Calculated properties

- C3H7O5P (No. 14): r2SCAN+rVV10 electrons per atom (filled shells, C 2p) 2.8, band centre from the valence band top (filled shells, C 2p) -4.06 eV, electrons per atom (filled shells, H 1s) 0.6, band centre from the valence band top (filled shells, H 1s) -5.20 eV, electrons per atom (filled shells, P 3p) 1.4, band centre from the valence band top (filled shells, P 3p) -5.42 eV
- KLiHg2I6 (No. 148): r2SCAN+rVV10 electrons per atom (filled shells, K 3p) 6.0, band centre from the valence band top (filled shells, K 3p) -12.62 eV, electrons per atom (filled shells, Hg 5d) 10, band centre from the valence band top (filled shells, Hg 5d) -6.03 eV, electrons per atom (filled shells, I 5p) 5.5, band centre from the valence band top (filled shells, I 5p) -1.18 eV
- Mn3Pa2O8 (No. 12): r2SCAN+U electrons per atom (filled shells, Mn 3d) 5.2, band centre from the valence band top (filled shells, Mn 3d) -2.61 eV, electrons per atom (filled shells, Pa 6d) 1.6, band centre from the valence band top (filled shells, Pa 6d) -4.69 eV, electrons per atom (filled shells, Pa 5f) 1.4, band centre from the valence band top (filled shells, Pa 5f) -3.19 eV
- CrNi2Ru (Pmmn): r²SCAN electrons per atom (filled shells, Cr 3d) 5.0, band centre from the Fermi level (filled shells, Cr 3d) -2.50 eV, electrons per atom (filled shells, Ni 3d) 8.8, band centre from the Fermi level (filled shells, Ni 3d) -2.19 eV, electrons per atom (filled shells, Ru 4d) 7.3, band centre from the Fermi level (filled shells, Ru 4d) -3.34 eV
- Cs2HgTe2 (I4/mmm): r2SCAN+rVV10 electrons per atom (filled shells, Te 5p) 5.1, band centre from the valence band top (filled shells, Te 5p) -0.94 eV
- La3TcO7 (No. 63): r²SCAN electrons per atom (filled shells, La 5d) 1.1, band centre from the valence band top (filled shells, La 5d) -3.52 eV, electrons per atom (filled shells, La 4f) 0.2, band centre from the valence band top (filled shells, La 4f) -2.50 eV, electrons per atom (filled shells, Tc 4d) 4.5, band centre from the valence band top (filled shells, Tc 4d) -4.24 eV
- LiCd2(SeO3)2(OH) (No. 14): r²SCAN electrons per atom (filled shells, O 2p) 5.0, band centre from the valence band top (filled shells, O 2p) -2.49 eV
- CrRh5As (No. 123): r²SCAN electrons per atom (filled shells, As 4p) 3.4, band centre from the Fermi level (filled shells, As 4p) -5.13 eV
- UBrF2 (No. 63): r2SCAN+U electrons per atom (filled shells, F 2p) 5.5, band centre from the valence band top (filled shells, F 2p) -6.62 eV
- EuP6N12H4 (No. 42): r²SCAN electrons per atom (filled shells, Eu 5d) 0.8, band centre from the valence band top (filled shells, Eu 5d) -6.03 eV, electrons per atom (filled shells, Eu 4f) 7.0, band centre from the valence band top (filled shells, Eu 4f) -0.05 eV, electrons per atom (filled shells, P 3p) 1.2, band centre from the valence band top (filled shells, P 3p) -10.16 eV
- ZrRhIn (No. 62): r²SCAN electrons per atom (filled shells, Zr 4d) 2.9, band centre from the Fermi level (filled shells, Zr 4d) -2.38 eV, electrons per atom (filled shells, Rh 4d) 8.3, band centre from the Fermi level (filled shells, Rh 4d) -2.92 eV, electrons per atom (filled shells, In 5s) 1.1, band centre from the Fermi level (filled shells, In 5s) -6.44 eV
- LaPtAlSi2 (No. 107): r²SCAN electrons per atom (filled shells, Al 3p) 2.0, band centre from the Fermi level (filled shells, Al 3p) -3.77 eV, electrons per atom (filled shells, Si 3p) 2.7, band centre from the Fermi level (filled shells, Si 3p) -3.85 eV
- W3Mo9Ge4 (No. 6): r²SCAN electrons per atom (filled shells, W 5d) 5.0, band centre from the Fermi level (filled shells, W 5d) -3.28 eV, electrons per atom (filled shells, Mo 4d) 5.3, band centre from the Fermi level (filled shells, Mo 4d) -3.15 eV, electrons per atom (filled shells, Ge 4s) 1.2, band centre from the Fermi level (filled shells, Ge 4s) -10.53 eV
- Ag4AuBi (No. 51): r²SCAN electrons per atom (filled shells, Bi 6p) 3.6, band centre from the Fermi level (filled shells, Bi 6p) -3.04 eV
- VRh6Sb (No. 123): r²SCAN electrons per atom (filled shells, Sb 5p) 3.1, band centre from the Fermi level (filled shells, Sb 5p) -5.14 eV
- chromium mononitride (No. 187): r²SCAN electrons per atom (filled shells, Cr 3d) 4.5, band centre from the Fermi level (filled shells, Cr 3d) -3.30 eV, electrons per atom (filled shells, N 2p) 4.1, band centre from the Fermi level (filled shells, N 2p) -5.52 eV